{"formula": "the reaction Ni(Me-amd)2* → Ni(CH3NC(CH3)NCH2)(Me-amd)* + H* on Ni/Si-terminated NiSi(111) precovered with 2.6 Si per nm²", "case": "1.54 nm² cell, Me-amd: N,N'-dimethylacetamidinate", "xc": "rev-vdW-DF2", "remark": "this method missed its lab check on clean surfaces' barriers; the saddle has no imaginary mode on a rigid slab; DFT didn't follow the whole path; it binds differently on the clean surface", "ΔE_TS relative to the clean surface (gas-phase reference for both) [eV]": 2.17}
{"formula": "reaction Cu(dmap)2* → Cu(CH3N(CH3)CH2C(CH3)O)(dmap)* + H* on Al-terminated θ-CuAl2(001) precovered with 16.4 H per nm²", "case": "1.83 nm² cell, dmap: 1-dimethylamino-2-propoxide", "xc": "r²SCAN+rVV10//rev-vdW-DF2", "remark": "the same calculation in rev-vdW-DF2 missed its lab check on clean surfaces' barriers; the saddle has no imaginary mode on a rigid slab; the surface itself rearranges; the layer rearranges into a higher form than its reference, and a lower one may exist; may include a further rebuilding of the surface; the clean surface was searched harder than the layer", "ΔE_TS relative to the clean surface (gas-phase reference for both) [eV]": 0.94}
{"formula": "the reaction Ni(Me-amd)2* → Ni(CH3NC(CH3)NCH2)(Me-amd)* + H* on Al/Ni-terminated NiAl(110) precovered with 21.9 Ni per nm²", "case": "1.64 nm² cell, Me-amd: N,N'-dimethylacetamidinate", "xc": "r²SCAN+rVV10//rev-vdW-DF2", "remark": "the same calculation in rev-vdW-DF2 missed its lab check on clean surfaces' barriers; may include the slab's own magnetism; the program warned about an electronic state; the clean surface was searched harder than the layer; it binds differently on the clean surface", "ΔE_TS relative to the clean surface (gas-phase reference for both) [eV]": -1.15}
{"formula": "conversion of adsorbed Rh(acac)(CO)2 into Rh(CH3C(O)CHC(CH2)O)(CO)2* and H* on Rh(211) pre-covered with 11.2 B atoms nm⁻²", "case": "1.78 nm² cell, acac: acetylacetonate", "xc": "optB88-vdW//rev-vdW-DF2", "remark": "the same calculation in rev-vdW-DF2 missed its lab check on clean surfaces' barriers; it binds differently on the clean surface", "ΔE_TS relative to the clean surface (gas-phase reference for both) [eV]": 0.69}
{"formula": "Si2Cl6* dissociation to 2 SiCl3* on the Si termination of NiSi2(111), precovered with 15.6 Si per nm²", "case": "in-plane cell area 1.15 nm²", "xc": "RPBE//rev-vdW-DF2", "remark": "a lower path, on which other bonds change too, may exist; only an estimate, as no saddle converged; the clean surface's value is doubtful; further bonds break past the saddle; it binds differently on the clean surface", "ΔE_TS relative to the clean surface (gas-phase reference for both) [eV]": 1.44}
{"formula": "the reaction SiHCl3* → SiHCl2* + Cl* on Co/Si-terminated CoSi(100) precovered with 0.6 iPr-dad per nm²", "case": "1.56 nm² cell, iPr-dad: 1,4-diisopropyl-1,4-diazabutadiene", "xc": "RPBE//rev-vdW-DF2", "remark": "the clean surface's value is doubtful; the clean surface's cell may differ in width", "ΔE_TS relative to the clean surface (gas-phase reference for both) [eV]": -0.10}
{"formula": "reaction Ru(C6H6)(chd)* → Ru(cyclo[CH2CHCHCHCHCH])(C6H6)* + H* on Al-terminated RuAl(100) precovered with 1.9 CH3CH(CH2)CH3 per nm²", "case": "1.61 nm² cell, chd: 1,3-cyclohexadiene", "xc": "optB88-vdW//rev-vdW-DF2", "remark": "the same calculation in rev-vdW-DF2 missed its lab check on clean surfaces' barriers; it binds differently on the clean surface", "ΔE_TS relative to the clean surface (gas-phase reference for both) [eV]": 0.12}
{"formula": "reaction Ti(N(CH3)2)3(Cp)* → Ti(cyclo[CCHCHCHCH])(N(CH3)2)3* + H* on Si-terminated C54-TiSi2(111) precovered with 4.4 I per nm²", "case": "in-plane cell area 1.82 nm²", "xc": "RPBE//rev-vdW-DF2", "remark": "the layer rearranges into a higher form than its reference, and a lower one may exist; the clean surface was searched harder than the layer; it binds differently on the clean surface", "ΔE_TS relative to the clean surface (gas-phase reference for both) [eV]": 1.78}
{"formula": "reaction Mo(N(CH3)2)4* → Mo(N(CH3)2)3* + N(CH3)2* on Mo(110) precovered with 5.7 CH3 per nm²", "case": "in-plane cell area 1.75 nm²", "xc": "RPBE//rev-vdW-DF2", "ΔE_TS relative to the clean surface (gas-phase reference for both) [eV]": 4.69}
{"formula": "the reaction RuCl2(CO)3* + B* → RuCl(CO)3* + BCl* on Ru(0001) precovered with 23.9 B per nm²", "case": "1.59 nm² cell", "xc": "RPBE//rev-vdW-DF2", "remark": "the barrier may be too high, as the path starts above the reactants' lowest state; the surface itself rearranges; the layer rearranges into a higher form than its reference, and a lower one may exist; the search may have missed a lower arrangement of the layer; the clean surface's cell may differ in width", "ΔE_TS relative to the clean surface (gas-phase reference for both) [eV]": 2.47}
{"formula": "SiH2Cl2(ads) → SiHCl2(ads) + H(ads) on NbSi2(10-12) (Si termination, Br precoverage 6.5 nm⁻²)", "case": "in-plane cell area 1.53 nm²", "xc": "RPBE//rev-vdW-DF2", "remark": "the surface itself rearranges; the layer rearranges into a higher form than its reference, and a lower one may exist; it binds differently on the clean surface", "ΔE_TS relative to the clean surface (gas-phase reference for both) [eV]": 2.17}
{"formula": "reaction Ir(MeCp)(chd)* → Ir(MeCp)* + chd* on Ir(211) precovered with 5.5 H per nm²", "case": "1.82 nm² cell, chd: 1,3-cyclohexadiene", "xc": "rev-vdW-DF2", "remark": "this method missed its lab check on clean surfaces' barriers; the clean surface's value is doubtful", "ΔE_TS relative to the clean surface (gas-phase reference for both) [eV]": 1.16}
{"formula": "the reaction SiH3N(CH3)2* → SiH2N(CH3)2* + H* on Si-terminated TaSi2(10-12) precovered with 7.9 Cl per nm²", "case": "1.53 nm² cell", "xc": "optB88-vdW//rev-vdW-DF2", "remark": "the same calculation in rev-vdW-DF2 missed its lab check on clean surfaces' barriers; the layer has a lower arrangement that the search missed; the surface itself rearranges; the layer rearranges into a higher form than its reference, and a lower one may exist; may include a further rebuilding of the surface", "ΔE_TS relative to the clean surface (gas-phase reference for both) [eV]": 0.90}
{"formula": "TiCl4(ads) → TiCl3(ads) + Cl(ads) on Al3Ti(110) (Al termination, H precoverage 17.1 nm⁻²)", "case": "in-plane cell area 1.4 nm²", "xc": "r²SCAN+rVV10//rev-vdW-DF2", "remark": "the same calculation in rev-vdW-DF2 missed its lab check on clean surfaces' barriers; the search may have missed a lower arrangement of the layer; it binds differently on the clean surface", "ΔE_TS relative to the clean surface (gas-phase reference for both) [eV]": 0.57}
{"formula": "elementary step H2(ads) + Cl(ads) → HCl(ads) + H(ads) on Al/Co-terminated CoAl(110) at a precoverage of 7.7 Cl nm⁻²", "case": "in-plane cell area 0.91 nm²", "xc": "RPBE//rev-vdW-DF2", "remark": "DFT didn't follow the whole path; the clean surface's value is doubtful; it binds differently on the clean surface", "ΔE_TS relative to the clean surface (gas-phase reference for both) [eV]": 0.29}
{"formula": "the reaction WF6* → WF5* + F* on Si-terminated tetragonal WSi2(112) precovered with 6.4 Cl per nm²", "case": "1.24 nm² cell", "xc": "rev-vdW-DF2", "remark": "this method missed its lab check on clean surfaces' barriers; the layer has a lower arrangement that the search missed; the surface itself rearranges; may include a further rebuilding of the surface; it binds differently on the clean surface; the clean surface's value is doubtful", "ΔE_TS relative to the clean surface (gas-phase reference for both) [eV]": 1.19}
{"formula": "dissociation of adsorbed AlCl into adsorbed Al and Cl on Al/Rh-terminated RhAl(110) precovered with 8.9 O per nm²", "case": "in-plane cell area 1.01 nm²", "xc": "r²SCAN+rVV10//rev-vdW-DF2", "remark": "the same calculation in rev-vdW-DF2 missed its lab check on clean surfaces' barriers; the saddle has no imaginary mode on a rigid slab; the surface itself rearranges; the layer rearranges into a higher form than its reference, and a lower one may exist; may include a further rebuilding of the surface", "ΔE_TS relative to the clean surface (gas-phase reference for both) [eV]": -1.13}
{"formula": "Si3H8* dissociation to SiH3SiHSiH3* + H* on the Ru/Si termination of CsCl-type RuSi(110), Si-precovered at 14.4 nm⁻²", "case": "in-plane cell area 0.97 nm²", "xc": "optB88-vdW//rev-vdW-DF2", "remark": "the same calculation in rev-vdW-DF2 missed its lab check on clean surfaces' barriers; the surface itself rearranges; the clean surface was searched harder than the layer; it binds differently on the clean surface", "ΔE_TS relative to the clean surface (gas-phase reference for both) [eV]": 2.90}
{"formula": "TaBr5* dissociation to TaBr4* + Br* on the (110) face of Al-terminated Al3Ta carrying 3.6 CH3CH(CH2)CH3 per nm²", "case": "in-plane cell area 1.4 nm²", "xc": "r²SCAN+rVV10//rev-vdW-DF2", "remark": "the same calculation in rev-vdW-DF2 missed its lab check on clean surfaces' barriers; the layer rearranges into a higher form than its reference, and a lower one may exist; it binds differently on the clean surface", "ΔE_TS relative to the clean surface (gas-phase reference for both) [eV]": 2.30}
{"formula": "SiH2Cl2(ads) → SiH2Cl(ads) + Cl(ads) on CoSi2(111) (Si termination, Co precoverage 5.4 nm⁻²)", "case": "in-plane cell area 1.12 nm²", "xc": "optB88-vdW//rev-vdW-DF2", "remark": "the same calculation in rev-vdW-DF2 missed its lab check on clean surfaces' barriers; the barrier may be far too high, as the path may not begin at the reactant's lowest pose; the program warned about an electronic state; the clean surface was searched harder than the layer; it binds differently on the clean surface", "ΔE_TS relative to the clean surface (gas-phase reference for both) [eV]": -1.00}
{"formula": "MoF* dissociation to Mo* + F* on Si-precovered (14.8 nm⁻²) Si-terminated Mo3Si(110)", "case": "in-plane cell area 1.35 nm²", "xc": "r²SCAN+rVV10//rev-vdW-DF2", "remark": "the same calculation in rev-vdW-DF2 missed its lab check on clean surfaces' barriers; the layer has a lower arrangement that the search missed; the barrier may be too high, as the path starts above the reactants' lowest state; the saddle has no imaginary mode on a rigid slab; the surface itself rearranges; a lower path, on which other bonds change too, may exist", "ΔE_TS relative to the clean surface (gas-phase reference for both) [eV]": -0.84}
{"formula": "reaction Rh(CH2CHCH2)(CO)2* → Rh(CH2CHCH2)(CO)* + CO* on Si-terminated MnP-type RhSi(011) (axes b < a < c) precovered with 7.6 I per nm²", "case": "in-plane cell area 1.58 nm²", "xc": "optB88-vdW//rev-vdW-DF2", "remark": "the same calculation in rev-vdW-DF2 missed its lab check on clean surfaces' barriers; it binds differently on the clean surface; the clean surface's value is doubtful", "ΔE_TS relative to the clean surface (gas-phase reference for both) [eV]": 2.64}
{"formula": "splitting of surface-bound SiCl4 into adsorbed SiCl3 and one chlorine adatom on the silicon-terminated (112) face of tetragonal MoSi2 precovered with 6.5 bromine atoms per square nanometer", "case": "in-plane cell area 1.24 nm²", "xc": "rev-vdW-DF2", "remark": "this method missed its lab check on clean surfaces' barriers; the layer has a lower arrangement that the search missed; the surface itself rearranges; the layer rearranges into a higher form than its reference, and a lower one may exist; it binds differently on the clean surface", "ΔE_TS relative to the clean surface (gas-phase reference for both) [eV]": 1.04}